hexagonal Nd₃CuSiS₇ in P6₃ by DFT-r2SCAN (remark: without LO-TO splitting) => highest optical phonon frequency at Γ 554 cm⁻¹
monoclinic BaYGaS₄ in P2₁/m by r2SCAN+rVV10 (remark: has imaginary modes) => phonon ω_min (imaginary modes negative) -80 cm⁻¹, highest phonon frequency ω_max 425 cm⁻¹, frequency of the uppermost LO branch as q → 0 425 cm⁻¹